DFT results

We ran PBEsol on r2SCAN+rVV10 geometries on a Pca2_1 ZrO<sub>2</sub> (001) slab in vacuum (2 cation layers) (2 adsorbed H<sub>2</sub>O per face in a 27 Å² cell, negative face given 1 H⁺ taken from the positive face, polar direction c) (remark: not checked against measurements; sensitive to the arrangement of H) and found that its E<sub>vac</sub>(P+ face) − E<sub>vac</sub>(P− face) is 0.33 eV.
When rutile-phase TiO<sub>2</sub> containing 4 Mg and 8 Ta in place of Ti atoms per 12 formula units (most stable configuration found, fully relaxed, P42/mnm symmetry, ideal rutile axes, a ≤ b) is calculated with PBEsol on r2SCAN+rVV10 geometries (remark: not checked against measurements), the ⟨Z*<sub>aa</sub>⟩ of Ta is 6.86 e, the mean Ta BEC along b is 6.86 e, the mean tantalum Born dynamical charge along c is 7.83 e, the ⟨Z*<sub>aa</sub>⟩ of Mg is 2.31 e, the mean Mg BEC along b is 2.31 e and the mean magnesium Born dynamical charge along c is 2.50 e.
We ran r²SCAN on W diffusion via vacancies in TaN (tantalum mononitride) (P-6m2) (substituting for Ta, as a complex with a vacant Ta site) (remark: not checked against measurements; activation energies built on it missed their lab check) and found that its E<sub>m</sub> along [001] is 3.88 eV, its upper bound on the 3D migration barrier is 4.19 eV and its highest saddle-point energy for solute jumps, relative to the most stable solute–vacancy pair is 2.19 eV.
When Li-site Cr (CrLi) in ferroelectric LN is calculated with HSE, the Cr–O nearest-neighbour bond length for charge +2 is 1.98 Å, the magnitude of the Cr displacement from its lattice site for defect charge +2 is 0.22 Å, the Cr–O nearest-neighbour bond length for charge +1 is 1.97 Å and the magnitude of the Cr displacement from its lattice site for defect charge +1 is 0.22 Å.
When one NH3 molecule in amorphous SiO2 (at one cell's lowest site, centred 2.48 Å from the nearest atom of the undisturbed glass, closest contact N to Si 2.02 Å, at rest) is calculated with r2SCAN+rVV10 (remark: a learned potential made the glass), the rigid-host harmonic ω<sub>max</sub> of the guest is 3550 1/cm, the 2nd highest harmonic frequency of the guest (host atoms fixed) is 3520 1/cm, the rigid-host harmonic frequency ω of guest mode 3 (in descending order of frequency) is 3420 1/cm, the harmonic wavenumber ν̃ of the 4th highest guest mode in a rigid glass matrix is 1630 1/cm, the harmonic wavenumber ν̃ of the 5th highest guest mode in a rigid glass matrix is 1620 1/cm and the harmonic wavenumber ν̃ of the 6th highest guest mode in a rigid glass matrix is 1300 1/cm.
When Cu on a lattice site (CuC) in diamond (carbon) (charge -1, spin 1, about C2v symmetry, nucleus: C with 4 C at 1.50 to 1.56 Å, 2.61 Å from the atom with the most spin, mean of 4 alike) is calculated with r2SCAN on HSE06 geometries, the Voronoi spin population of the atom is -0.002 electrons.
We ran r2SCAN ΔSCF on r2SCAN+rVV10 geometries on a Mo atom (bonded to 5 Cl, and to 2 Mo of the surface) of intact adsorbed MoCl5 on pristine molybdenum (110) substrate (adsorbed at an areal density of 0.89/nm²) (remark: not checked against measurements; may be in another magnetic state; at best metastable, as a reacted form is lower; less sure for a transition metal in a compound) and found that its vacuum-referenced Mo 3d5/2 binding-energy shift from Mo bonded to 6 C in gas-phase molybdenum hexacarbonyl (using the adsorbate-free surface's work function) is -2.24 eV, its initial-state part of the Mo 3d5/2 shift (relative to Mo bonded to 6 C in gaseous hexacarbonylmolybdenum, after adding the adsorbate-free surface's work function) is 0.93 eV and its final-state (screening) part of the Mo 3d5/2 shift (relative to Mo bonded to 6 C in gaseous hexacarbonylmolybdenum, after adding the adsorbate-free surface's work function) is -3.17 eV.
When the antipolar Pbca phase of HfO<sub>2</sub> with Mg substituted on 3.12% of the cation sites and 1.56% of the O sites vacant for charge compensation (in-plane lattice fixed to the polar phase's (111) plane at +2% biaxial strain, most stable orientation of this phase, one Hf<sub>31</sub>MgO<sub>63</sub> special quasirandom structure) is calculated with HSE06 on r2SCAN+rVV10 geometries (remark: not checked against measurements), the relative energy (polar Pca2_1 film = 0) is 0.3 meV per formula unit.
We ran HSE on oxygen vacancy (V_O) in a-InGaZnO<sub>4</sub> (averaged over 5 sites, each O site surrounded by 1 In + 3 Zn, Fermi level at the conduction band minimum, referenced to ½O<sub>2</sub>) (remark: a learned potential made the glass; not checked against measurements; some of its traps are shallow in r2SCAN, and may ionise in a larger cell) and found that its E<sub>form</sub>, charge state 0 is 3.37 eV.
When Si3H8 adsorbed on Si-terminated CoSi2(111) precovered with 6.3 CH2CHCH2 per nm² (1.12 nm² cell) is calculated with r2SCAN+rVV10//rev-vdW-DF2 (remark: the same calculation in rev-vdW-DF2 missed its lab check on clean surfaces; the surface itself rearranges; the search may have missed a lower arrangement of the layer), the adsorption energy, with more negative values meaning stronger binding is -0.44 eV and the adsorption energy difference from the bare surface (positive if weaker) is 0.06 eV.
When an O atom (bonded to 3 In at 2.03 to 2.21 Å) in a-InGaO (In:Ga = 3:1) (melt-quench model no. 3, without defects) is calculated with HSE06 on r2SCAN geometries (remark: such values missed their lab check; a learned potential made the glass), the ¹⁷O NMR quadrupolar coupling parameter C_Q is 4.61 MHz.
When perovskite SrTiO3 with 1 Y for Ti and 1 interstitial H in 8 formula units (lowest arrangement found, stress-free, space group P1) is calculated with r2SCAN+rVV10 (remark: not checked against measurements), the largest oxygen shift from the ideal position is 0.69 Å, the average bond length d<sub>av</sub> of H is 0.993 Å, the shortest H–ligand distance is 0.993 Å and the H-site ECoN is 1.
When the reactant complex of the gas-phase silylation CuCl + Si2H6 → Cu(SiH3) + SiH3Cl (singlet) is calculated with ωB97X-D3(BJ), the silicon–chlorine distance for the bond that the reaction forms is 3.81 Å and the Mayer bond order of the Si–Cl bond formed in the reaction is 0.00.
We ran GGA-PBEsol on the Σ11(441)/(-2-25)[1-10] asymmetric tilt GB in fcc Ir (remark: the same calculation in r2SCAN missed its lab check) and found that its grain boundary energy is 1.563 J/m2.
When trimethoxy(propyl)silane adsorbed on dimerized Si(100)-(2×1) surface saturated with one H atom per dimer atom (1.18 nm² surface unit cell) is calculated with transition-state theory on optB88-vdW//r2SCAN+rVV10 (remark: not checked against measurements), the log10[k<sub>des</sub>,mol (s⁻¹)] at 150 °C is 10.7, the log10[k<sub>des</sub>,mol (s⁻¹)] at 250 °C is 12.1 and the log10[k<sub>des</sub>,mol (s⁻¹)] at 350 °C is 13.0.
We ran a collision-limit estimate on CCSD(T)//PBE0-D3(BJ) on the gas-phase reaction TaEtF4 → TaEtF3 + F (remark: not checked against measurements) and found that its upper-limit estimate of log10(k<sub>∞</sub> / s⁻¹) at T = 200 °C is -48.4, its upper-limit estimate of log10(k<sub>∞</sub> / s⁻¹) at T = 300 °C is -36.9 and its upper-limit estimate of log10(k<sub>∞</sub> / s⁻¹) at T = 400 °C is -28.8.
We ran HSE on Hf-site Si next to a vacant Hf site (SiHf–VHf) in monoclinic hafnium dioxide (global-minimum configuration found for each charge state) (remark: the supercell may bias an open shell's anisotropy; not checked against measurements) and found that its gradient of formation energy against tensile biaxial strain, (001) plane, charge -3, p-type limit (E<sub>F</sub> at VBM) is -175 meV/% and its strain coefficient of the formation energy for uniaxial stress along [100], tension positive, charge state q = -3, E<sub>F</sub> = VBM is -151 meV/%.
When the gas-phase reaction SiF2Cl2 → SiFCl2 + F is calculated with a collision-limit estimate on ωB97M-V//PBE0-D3(BJ) (remark: not checked against measurements), the upper-limit estimate of log10(k<sub>∞</sub> / s⁻¹) at T = 200 °C is -54.7, the upper-limit estimate of log10(k<sub>∞</sub> / s⁻¹) at T = 300 °C is -42.0 and the upper-limit estimate of log10(k<sub>∞</sub> / s⁻¹) at T = 400 °C is -33.1.
When Ta on Si's site in β-Si3N4 (P63/m) (charge +1, atom: Si with 4 N at 1.72 to 1.76 Å, 3.0 Å from the defect) is calculated with r²SCAN, the Si Bader charge q (ground state) is 3.09 e and the defect-induced change in the Bader charge on silicon is 0.01 e.
When a freestanding [110]-oriented nanowire, 0.8 nm in diameter, of RhAl (rhodium aluminide) (Pm-3m) (16 atoms per unit cell, composition Al<sub>8</sub>Rh<sub>8</sub>, T = 300 K, transport along the wire axis) is calculated with r²SCAN (remark: not checked against measurements; very sensitive to the Fermi level), the conductance in the ballistic limit is 3.44 G₀, the area-specific ballistic conductance G<sub>bal</sub>/A is 0.532 ×10¹⁵ S/m², the bulk-normalized ballistic conductance per area is 1.29 and the σ/σ<sub>bulk</sub> (same constant τ) is 0.984.
When the Σ51 (117)[1-10] symmetric tilt grain boundary in bcc W is calculated with RPBE (remark: not checked against measurements), the work of separation is 4.94 J/m2.
When Pca2₁ ZrO<sub>2</sub> with 12.5% Er on cation sites, compensated by vacancies on 3.12% of O sites (cell and ions relaxed to zero stress, single Zr<sub>28</sub>Er<sub>4</sub>O<sub>62</sub> SQS cell) is calculated with r²SCAN (remark: a more distorted form of the stress-free polar phase is lower), the ⟨ε^S⟩, static relative permittivity is 25.7, the low-frequency dielectric constant along [100], the long axis, at constant strain is 21.0, the ε<sub>22</sub>^S (static) is 25.9 and the polar-axis (c) static dielectric constant, strain-clamped is 30.0.
When the reaction tmeda* → CH3N(CH2)CH2CH2N(CH3)CH3* + H* on Al/Ni-terminated NiAl(110) (tmeda: tetramethylethylenediamine) is calculated with rev-vdW-DF2, the TS C···H distance (bond cleavage) is 1.54 Å, the magnitude of the imaginary frequency at the transition state in the rigid-slab approximation is 1025 1/cm, the net adsorbate charge at the transition state from Bader analysis is -0.54 e and the E<sub>ZPE</sub>(TS) − E<sub>ZPE</sub>(IS) is -0.16 eV.
When an O atom (neighbours Zn at 1.98 Å (which has 4 O), Zn at 1.99 Å (4 O), Zn at 2.06 Å (3 O), In at 2.10 Å (5 O); 2.74 Å from the defect) at an O vacancy (charge 0; the missing O was bonded to 2 In and 2 Zn; nearest metals Zn at 1.6 Å, Zn at 1.8 Å, In at 1.9 Å, In at 2.8 Å and Zn at 2.9 Å) in a-InZnO (In:Zn = 1:3) is calculated with r²SCAN (remark: not checked against measurements; a learned potential made the glass; with the core hole its sign may differ), the initial-state chemical shift of the O 1s binding energy from its mean in the defect-free film is 0.31 eV and the initial-state ΔBE(O 1s) vs. the same atom without the defect is 0.21 eV.